| Formula | Case | Functional | Instantaneous E<sub>k</sub> of Al in the surface-normal direction at 6.36 fs [eV] | Instantaneous E<sub>k</sub> of Al in the surface-normal direction at 13.4 fs [eV] | Instantaneous E<sub>k</sub> of Al in the surface-normal direction at 21.08 fs [eV] | Instantaneous E<sub>k</sub> of Al in the surface-normal direction at 34.41 fs [eV] | Instantaneous E<sub>k</sub> of Al in the surface-normal direction at 50.57 fs [eV] | Instantaneous E<sub>k</sub> of Al in the surface-normal direction at 68.32 fs [eV] |
|---|---|---|---|---|---|---|---|---|
| initially clean Al(110) with 4.4 Cl atoms added per nm² | recoil ejection of Al from the surface, kick along the outward normal to the Al atom, which has 7 Al-Al and 2 Al-Cl bonds to the surface and lies 2.12 Å below the highest atom, 0.90 nm² cell at 0 K, one trajectory after a recoil of 10.26 eV | r2SCAN molecular dynamics | 9.42 | 6.27 | 3.14 | 1.51 | 1.19 | 1.14 |